Computed values

We ran HSE06 on a H_i-C_Si pair in Si (charge 0, spin 1/2, about C3v symmetry, nucleus: Si with 4 Si at 2.35 to 2.36 Å, 5.68 Å from the atom with the most spin, mean of 3 alike) and found that its local spin population from Voronoi analysis is 0.021 electrons, its spin-up minus spin-down s occupation in the atom's PAW sphere is 0.003 electrons and its p-projected spin magnetization within the atom's PAW sphere is 0.007 electrons. When a V_C-As_Si pair in 4H-SiC (4H polytype, charge +2, spin 1/2, on the hexagonal site of C and the hexagonal site of Si, about C3v symmetry, nucleus: Si with 4 C at 1.87 to 1.93 Å, 5.33 Å from the atom with the most spin, mean of 6 alike) is calculated with DD-PBE0 on HSE06 geometries, the local spin population from Voronoi analysis is 0.002 electrons. We ran HSE06 on interstitial H in HfO2 (Pca21) (charge 0, spin 1/2, about C1 symmetry, nucleus: Hf with 7 O at 2.03 to 2.27 Å, 4.66 Å from the atom with the most spin) (remark: this charge is never the stable one; the electron may be partly the host's own) and found that its local spin population from Voronoi analysis is 0.006 electrons, its spin-up minus spin-down s occupation in the atom's PAW sphere is 0.001 electrons and its atomic d spin population ρd (PAW sphere) is 0.006 electrons.